Computed values

When vacancy-trapped chlorine in W (tungsten) in Pm-3n (the lowest of the inequivalent W sites, Cl next to 8 W) is calculated with r²SCAN (remark: rough, from a coarse k-mesh), the trace of the relaxation volume tensor is 0.0 Å3.

When antisite silicon on the carbon sublattice paired with a vanadium-for-silicon substitution in 4H-silicon carbide (in its lowest form at each charge) is calculated with r²SCAN (remark: not checked against measurements), the relaxation volume for q = -1, EF at the VBM is 18.2 Å3, the ΔV_rel (q = -1, EF = EC) is 17.9 Å3, the dΔE_f/dε for (001) in-plane biaxial strain (positive in tension), q = -1, εF = 0 at the VBM is -541 meV/% and the formation energy change per unit tensile strain under [100] uniaxial stress, q = -1, EF at the valence band maximum is -216 meV/%.

We ran DD-r2SCAN on the Sn(Hf)–Cu(i) center in monoclinic hafnium oxide (in its lowest form at each charge) (remark: not checked against measurements) and found that its relaxation volume for q = -1, EF at the VBM is 19.6 Å3, its ΔV_rel (q = -1, EF = EC) is 18.4 Å3, its dΔE_f/dε for (001) in-plane biaxial strain (positive in tension), q = -1, εF = 0 at the VBM is -349 meV/% and its formation energy change per unit tensile strain under [100] uniaxial stress, q = -1, EF at the valence band maximum is -155 meV/%.

When the Vac(Se)–Vac(Zn) center in sphalerite zinc selenide (in its lowest form at each charge) is calculated with HSE (remark: not checked against measurements), the relaxation volume of the defect with charge 0 is 3.1 Å3, the slope of the defect formation energy versus biaxial strain in the (001) plane (tensile positive) for charge state 0 is -10 meV/%, the strain derivative of the defect formation energy for uniaxial stress along [110] (tensile strain positive), charge state 0, minimum over defect orientations is -13 meV/% and the dE_f/dε for uniaxial stress ∥ [110] (ε > 0 in tension, q = 0, max. over orientations) is 3 meV/%.